Computed values

Calculations on hexagonal titanium cobalt germanide (TiCo6Ge6) (P6/mmm, No. 191) (-3% (0001) biaxial strain) with PBEsol yield a density of states N(E) averaged over approximately E_F ± 0.4 eV of 0.775 states/eV per atom and an average in-plane stress (tensile positive) of -12.90 GPa.
With PBEsol, we obtain for orthorhombic ordered Zr0.75Ti0.25O2 (C222, No. 21) (-1.5% (100) biaxial strain) an E(ε) − E(0) of 3.622 meV/atom and an average in-plane stress (tensile positive) of -2.700 GPa.
Calculations on hexagonal Rh (P63/mmc, No. 194) with vdW-DF-cx (remark: without LO-TO splitting) yield a highest-frequency Γ mode without LO–TO splitting of 247 cm-1.
With PBE, we obtain for AlSn (P-6m2) (-4.5% uniaxial strain along [0001], other dimensions held) (remark: without LO-TO splitting) a highest-frequency Γ mode without LO–TO splitting of 240 cm-1.